First-principles data

At the evGW0@PBEsol level, wurtzite MgSe ((0001)-plane biaxial strain: +2%, cell clamped out of plane) shows a calculated smallest valence-to-conduction band gap at the same k-point of 4.094 eV. Measurements on unstrained MgSe (zincblende, F-43m) find a band gap of 4.0 eV.